First-principles data

Within r²SCAN, Y2Cu2Ag (space group P4/mbm) is found to have an occupation n_4d per Y atom of 2.2, a DOS-weighted average of E − E_F over occupied Y 4d states of -2.06 eV, an occupation n_3d per Cu atom of 9.7, a DOS-weighted average of E − E_F over occupied Cu 3d states of -3.43 eV, an occupation n_4d per Ag atom of 9.8 and a DOS-weighted average of E − E_F over occupied Ag 4d states of -4.93 eV. Within r2SCAN+rVV10, LaZnCl5 (space group C2/c) is found to have an occupation n_5d per La atom of 1.5, an occupation n_4f per La atom of 0.2, an occupied La 4f band center relative to the valence band maximum of -0.73 eV, an occupation n_3d per Zn atom of 10, an occupied Zn 3d band center relative to the valence band maximum of -4.67 eV and an occupation n_3p per Cl atom of 5.5. Ba2Ir3CuSb4 (space group P-4m2) was studied in r²SCAN, where its occupation n_5p per Ba atom equals 6.0, its DOS-weighted average of E − E_F over occupied Ba 5p states equals -13.25 eV, its occupation n_5d per Ir atom equals 8.3, its DOS-weighted average of E − E_F over occupied Ir 5d states equals -2.44 eV, its occupation n_3d per Cu atom equals 9.8 and its DOS-weighted average of E − E_F over occupied Cu 3d states equals -3.00 eV. Within r²SCAN, Ba3ZnGa4 (space group Pmmn) is found to have an occupation n_4p per Ga atom of 2.8 and a DOS-weighted average of E − E_F over occupied Ga 4p states of -2.02 eV. MgRh4Zn2Ga (space group P4/mmm) was studied in r²SCAN, where its occupation n_4p per Ga atom equals 2.4 and its DOS-weighted average of E − E_F over occupied Ga 4p states equals -3.77 eV. Within r2SCAN+rVV10, Sr6AuP2N (space group P2_1/c) is found to have an occupation n_5d per Au atom of 9.9, an occupied Au 5d band center relative to the valence band maximum of -4.78 eV, an occupation n_3p per P atom of 4.9, an occupied P 3p band center relative to the valence band maximum of -2.16 eV, an occupation n_2p per N atom of 4.8 and an occupied N 2p band center relative to the valence band maximum of -2.06 eV. Within r²SCAN, CeFe2Al8 (space group Pbam) is found to have an occupation n_3p per Al atom of 2.1 and a DOS-weighted average of E − E_F over occupied Al 3p states of -3.73 eV. Within r2SCAN+rVV10, C2H9GaN2 (space group Cc) is found to have an occupation n_2p per N atom of 3.5, an occupied N 2p band center relative to the valence band maximum of -4.62 eV, an occupation n_1s per H atom of 0.8, an occupied H 1s band center relative to the valence band maximum of -4.76 eV, an occupation n_4s per Ga atom of 0.9 and an occupied Ga 4s band center relative to the valence band maximum of -6.36 eV. Within r2SCAN+rVV10, vacancy-ordered double perovskite Rb2PdCl6 is found to have an occupation n_4p per Rb atom of 6.0, an occupied Rb 4p band center relative to the valence band maximum of -8.32 eV, an occupation n_4d per Pd atom of 8.2, an occupied Pd 4d band center relative to the valence band maximum of -3.40 eV, an occupation n_3p per Cl atom of 5.4 and an occupied Cl 3p band center relative to the valence band maximum of -1.43 eV. Within r2SCAN+rVV10, RbSbS2 (space group P-1) is found to have an occupation n_4p per Rb atom of 6.0, an occupied Rb 4p band center relative to the valence band maximum of -10.16 eV, an occupation n_5s per Sb atom of 1.8, an occupied Sb 5s band center relative to the valence band maximum of -8.16 eV, an occupation n_5p per Sb atom of 2.5 and an occupation n_3p per S atom of 4.8. Na4LaY3Te8 (space group R-3m) was studied in r2SCAN+rVV10, where its occupation n_5d per La atom equals 1.9, its occupation n_4f per La atom equals 0.2, its occupied La 4f band center relative to the valence band maximum equals -0.98 eV, its occupation n_4d per Y atom equals 1.8, its occupation n_5s per Te atom equals 1.7 and its occupied Te 5s band center relative to the valence band maximum equals -10.11 eV. Cu4Zn2Ge (space group Cmmm) was studied in r²SCAN, where its occupation n_3d per Cu atom equals 9.8, its DOS-weighted average of E − E_F over occupied Cu 3d states equals -3.26 eV, its occupation n_3d per Zn atom equals 10, its DOS-weighted average of E − E_F over occupied Zn 3d states equals -7.54 eV, its occupation n_4s per Ge atom equals 1.6 and its DOS-weighted average of E − E_F over occupied Ge 4s states equals -8.55 eV. zircon-type YbAsO4 was studied in r²SCAN, where its occupation n_5d per Yb atom equals 1.1, its occupied Yb 5d band center relative to the valence band maximum equals -3.17 eV, its occupation n_4f per Yb atom equals 13, its occupied Yb 4f band center relative to the valence band maximum equals -1.28 eV, its occupation n_4s per As atom equals 0.5 and its occupied As 4s band center relative to the valence band maximum equals -8.31 eV. Ti8C4Bi (space group C2/m) was studied in r²SCAN, where its occupation n_6p per Bi atom equals 3.7 and its DOS-weighted average of E − E_F over occupied Bi 6p states equals -3.77 eV. Within r²SCAN, Co20Al3B6 (space group Fm-3m) is found to have an occupation n_3d per Co atom of 7.8, a DOS-weighted average of E − E_F over occupied Co 3d states of -2.37 eV, an occupation n_3p per Al atom of 2.5, a DOS-weighted average of E − E_F over occupied Al 3p states of -4.03 eV, an occupation n_2p per B atom of 2.8 and a DOS-weighted average of E − E_F over occupied B 2p states of -4.58 eV. Within r²SCAN, Fe16SiC4 (space group C2/m) is found to have an occupation n_3d per Fe atom of 6.7, a DOS-weighted average of E − E_F over occupied Fe 3d states of -2.97 eV, an occupation n_3p per Si atom of 3.3, a DOS-weighted average of E − E_F over occupied Si 3p states of -5.04 eV, an occupation n_2p per C atom of 3.6 and a DOS-weighted average of E − E_F over occupied C 2p states of -5.62 eV.